DFT results

Within MS2, CaO$_{2}$ (Immm) is found to have an atomic volume of 12.8 Å3/atom.
MnGaGe (P4/nmm) (-1.2% biaxial strain in the (100) plane) was studied in r²SCAN+rVV10, where its atomic volume equals 15.2 Å3/atom.